compound & method & remark & reaction energy (each species adsorbed separately) [eV] \\
\hline
the reaction MoH(Cp)* → Mo(Cp)* + H* on Mo(110) & r2SCAN+rVV10//rev-vdW-DF2 & this method puts whole depositions too far uphill & 0.04 \\